We ran r²SCAN+rVV10 with HSE06 band edges on the Zn vacancy in orthorhombic Sr₂ZnP₂ (Cmc2₁) and found that its spectral width of the emission at T = 300 K (e⁻ capture, initial q = +2) is 0.31 eV.